Calculated properties

CrMoSi4C6 [P3m1] | PBEsol | cell volume per atom 10.8 A^3/atom
Zr2Pt2GaAl [P-6m2] | r²SCAN | cell volume per atom 17.2 A^3/atom
InGeS3 [C2/m] | HSE06+D3(BJ) | cell volume per atom 21.8 A^3/atom
ordered Cd<sub>0.75</sub>Zn<sub>0.25</sub>S [P-43m, no. 215], at 3 GPa | WC | cell volume per atom 22.2 A^3/atom
MgLaNO [P4/mmm, no. 123] | r²SCAN | cell volume per atom 15.3 A^3/atom
Na<sub>2</sub>CdTiO<sub>4</sub> [I-4, no. 82] | PBEsol | cell volume per atom 14.9 A^3/atom
Ni2Co3Pd [P-6m2], -1.5% biaxial strain in the (11-20) plane | r²SCAN | cell volume per atom 11.3 A^3/atom
Pt3Rh [P-6m2] | PBEsol | cell volume per atom 14.7 A^3/atom
MgBe<sub>2</sub>HgTe<sub>4</sub> [P-42m, no. 111] | SCAN+rVV10 | cell volume per atom 27.5 A^3/atom
Y<sub>2</sub>ZrScP<sub>2</sub> [Immm, no. 71] | PBEsol | cell volume per atom 20.1 A^3/atom
Ti<sub>3</sub>RuRh<sub>2</sub> [P4/mmm, no. 123] | SevenNet-l3i5 (machine-learned potential) | cell volume per atom 15.0 A^3/atom
Rb<sub>2</sub>TeO<sub>2</sub>F<sub>4</sub> [I4/m, no. 87], -0.8% uniaxial strain along [001] | LDA | cell volume per atom 16.3 A^3/atom
SiSSe [Cmmm, no. 65], at 4 GPa | PET-MAD-S 1.6+D3(BJ) (machine-learned potential) | cell volume per atom 21.2 A^3/atom
PdCuNiSn<sub>2</sub> [P3m1, no. 156] | HISS | cell volume per atom 17.1 A^3/atom
ScAgCd<sub>2</sub> [Fm-3m, no. 225], +0.8% biaxial strain in the (111) plane | TM | cell volume per atom 19.5 A^3/atom
HfZr<sub>2</sub>GeO<sub>8</sub> [P2/m, no. 10] | HSE06 | cell volume per atom 11.8 A^3/atom